DFT results

According to ωB97M-V/SMD//B3LYP-D4, the reaction NH2OH + GeH(OH)2(SiH3) → GeH(OH)2(ONH2) + SiH4 in aqueous solution (non-ionized species at 1 mol·L⁻¹ in pure water, solvent not modeled explicitly) (remark: checked against only a few measurements) has a change in Gibbs energy on reaction at 25 °C of -30.0 kJ/mol and an electronic reaction energy ΔE of -24.3 kJ/mol. At the DFT-HSE06 level, the Bi_Ge–C_Ge complex in diamond-cubic Ge (net magnetization 0 μB (q = +1), 1 μB (q = 0)) (remark: from an extrapolated curve; such values missed their lab check) shows an E_rel (q = 0, from the q = +1 geometry) of 0.17 eV and an electron–phonon coupling strength (Huang–Rhys factor) in charge state 0, from the geometry of charge state +1 of 14.